Simulation summary

formula & space group & case & theory & remark & result \\
\hline
gaseous Al(acac)3 & - & name: tris(acetylacetonato)aluminium & ωB97M-V//ωB97X-D3(BJ) & - & C 2p share of the orbital emptied by vertical ionization 60 %; O 2p share of the orbital emptied by vertical ionization 35 %; root-mean-square radius of the orbital emptied by vertical ionization 1.7 Å \\
gas-phase reaction SnCl3(NiPr2)⁻ → SnCl2(NiPr2)⁻ + Cl & - & - & ωB97M-V//ωB97X-D3(BJ) & not checked against measurements & dissociation energy at 0 K 2.14 eV \\
the gas-phase silylation HfCl4 + SiHCl3 → Hf(SiCl3)Cl3 + HCl & - & - & ωB97X-D3(BJ) & - & Hf-Si distance (new bond in the first product) 2.65 Å; Hf-Si Mayer bond order (new bond in the first product) 0.76; Hirshfeld charge on the Hf in the first product 0.53 e; H-Cl distance (new bond in the second product) 1.28 Å; H-Cl Mayer bond order (new bond in the second product) 0.99 \\
pair of neutral Fe and Ga atoms in vacuum & - & lowest-lying state found, central collision (b = 0), energy in the centre-of-mass frame & scalar-relativistic r²SCAN & not checked against measurements & distance of closest approach (at 1 eV) 1.781 Å; distance of closest approach (at 3 eV) 1.660 Å; distance of closest approach (at 10 eV) 1.458 Å; distance of closest approach (at 30 eV) 1.238 Å; distance of closest approach (at 100 eV) 0.983 Å; distance of closest approach (at 300 eV) 0.758 Å \\
Al3Sc & Pm-3m, #221 & interstitial P (P_i) diffusion & r²SCAN+rVV10 + harmonic transition-state theory on rescaled r²SCAN geometries and vibrations & not checked against measurements; most of the impurity would be trapped at vacancies, so a measured diffusivity would be lower & log10 of the diffusivity in m²/s (100 °C) -32.3; log10 of the diffusivity in m²/s (400 °C) -20.8; log10 of the diffusivity in m²/s (800 °C) -15.5; activation energy of diffusion (Arrhenius slope at 400 °C) 1.90 eV; log10 of the diffusion prefactor D0 in m²/s (400 °C) -6.6 \\
amorphous In-Ga oxide (In:Ga = 1:1) & - & Ga atom (bonded to 4 O; 3.56 Å from the defect) at interstitial H (charge -1; as a hydroxyl; nearest metals In at 2.7 Å, In at 2.7 Å, Ga at 2.9 Å, In at 3.0 Å and In at 3.0 Å) & r2SCAN meta-GGA & such values missed their lab check; a learned potential made the glass; metals trap two of the electrons, and in HSE06 such forms are almost never as stable as charge +1 & quadrupole coupling C_Q of ⁷¹Ga -15.4 MHz; field-gradient asymmetry η 0.39 \\
S-site-doped 2H-WS2 (P63/mmc) with an atomic ratio N/(S + N) of 1.56% (5.7×10²⁰ cm⁻³) & - & layered bulk, periodic dopants (q = 0), undoped r2SCAN+rVV10 cell, w/o SOC & TASK on r²SCAN+rVV10 geometries & the same calculation in HSE06 missed its lab check & calculated change in the band gap on doping (between the host-like band edges) -0.101 eV \\
LuSi & Cmcm, #63 & off-stoichiometric, +0.2 at.% Si & r²SCAN + transition-state theory with r²SCAN vibrations & this method missed its lab check on diffusion in compounds; a lower path may exist & Arrhenius activation energy at 300 °C of the net-transport (not tracer) diffusivity of Lu (along b) 2.44 eV; log10 of the net-transport (not tracer) diffusivity of Lu in cm²/s at 100 °C (along b) -38.0; log10 of the net-transport (not tracer) diffusivity of Lu in cm²/s at 300 °C (along b) -26.5; log10 of the net-transport (not tracer) diffusivity of Lu in cm²/s at 400 °C (along b) -23.3; prefactor of the net-transport (not tracer) diffusivity of Lu (along b) 8e-06 cm²/s; activation volume of the net-transport (not tracer) diffusivity of Lu (along b) 1.26 atomic volumes \\
gaseous HfHF3 & - & name: trifluorohydridohafnium & ωB97X-D3(BJ) & - & Hirshfeld charge on the Hf atom 0.96 e; Hirshfeld charge on the H atom -0.17 e; Hirshfeld charge on each F atom -0.26 e \\
Ge in place of Cu at a Σ5 symmetric tilt grain boundary in FCC Cu (boundary plane (210), tilt axis [001]) & - & GB doped with 1 Ge per 0.14 nm², tension along z (GB normal) at 0 K, εxx = εyy = 0, 30-site bicrystal, min. width 3.6 Å, inter-GB distance 12 Å, εzz referred to the undoped bicrystal length, σzz > 0 for tension & r2SCAN meta-GGA & not fully relaxed & normal stress (at 14.25% strain) 8.9 GPa; normal stress (at 15% strain) 9.6 GPa \\
gas-phase reaction Ti(NMe2)3(NC4H8) → Ti(NMe2)3 + NC4H8 & - & NC4H8: pyrrolidino & a collision-limit estimate on ωB97M(2)//PBE0-D3(BJ) & not checked against measurements & log10 of an upper bound on the high-pressure rate constant in s⁻¹ (200 °C) -18.1; log10 of an upper bound on the high-pressure rate constant in s⁻¹ (300 °C) -11.6; log10 of an upper bound on the high-pressure rate constant in s⁻¹ (400 °C) -6.9 \\
GaInO4Zn & P2/m, #10 & point defect Zn_In, Ga and Zn ordered in rows, charge +1, spin 1, on the In site with 6 O at a mean 2.19 Å, about Cs symmetry, nucleus: In with 6 O at 2.16 to 2.23 Å, 3.86 Å from the atom with the most spin, mean of 2 alike & r²SCAN on HSE06 geometries & the isotropic part lacks core polarization & isotropic ¹¹⁵In hyperfine coupling a -20.7 MHz; axial ¹¹⁵In hyperfine coupling b (A∥ = a + 2b) -0.36 MHz \\
Gd/Ta co-substituted Pca2₁ HfO2 (Gd on 12.5% of cation sites, Ta on 12.5% of cation sites) & - & stress-free, single Hf24Gd4Ta4O64 special quasirandom structure, collective polarization reversal through the Pbcm intermediate with oxygen crossing the cation planes & r2SCAN meta-GGA & the same calculation in r2SCAN+rVV10 missed its lab check; real films switch at far lower fields & intrinsic coercive field from the path's steepest slope (forward) 17.3 MV/cm; intrinsic coercive field from the path's steepest slope (backward) 17.8 MV/cm \\
the reaction CHCN* → CH* + CN* on Si-terminated CoSi2(111) & - & - & harmonic transition-state theory on optB88-vdW//rev-vdW-DF2 & the same calculation in rev-vdW-DF2 missed its lab check on barriers & log10 of the forward rate constant in s⁻¹ (200 °C) -1.0; log10 of the forward rate constant in s⁻¹ (300 °C) 1.4; log10 of the forward rate constant in s⁻¹ (400 °C) 3.1; log10 of the backward rate constant in s⁻¹ (300 °C, per site at unit coverages) 9.0 \\
Ru(0001), with a full layer of H in fcc hollows & - & N atom (in C11H24N3Zr, which has no bond to the surface; bonded to 2 C and Zr; one of 2 alike) of reacted ZrCp(NMe2)3 (turned into C11H24N3Zr (with H from the slab, with no bond to the surface)), coverage 0.99 per nm² & RPBE ΔSCF on r²SCAN+rVV10 geometries & not checked against measurements; other products may be lower; the hole is probably overscreened in this small cell; a charge-transfer final state, so the main line may lie higher & core-level N 1s binding-energy shift (relative to N bonded to 2 C and Zr in gaseous ZrCp(NMe2)3, after adding the adsorbate-free surface's work function) 1.53 eV \\
gas-phase reaction IrF3 + H2 → IrHF2 + HF & - & - & transition-state theory on r²SCAN-D4//PBE0-D3(BJ) & not checked against measurements; oxidative addition wasn't searched & log10 of the rate per molecule in s⁻¹ under 100 Pa of the co-reactant (200 °C) 3.3; log10 of the rate per molecule in s⁻¹ under 100 Pa of the co-reactant (300 °C) 3.4; log10 of the rate per molecule in s⁻¹ under 100 Pa of the co-reactant (400 °C) 3.5 \\